First-principles data

[drift-diffusion with HSE06 capture coefficients and PBE+U band edges corrected to HSE06] Hg in a 1000 nm thick Ga19In17N36 layer doped to 3 × 10¹⁶ cm⁻³: open-circuit potential = 1.34 V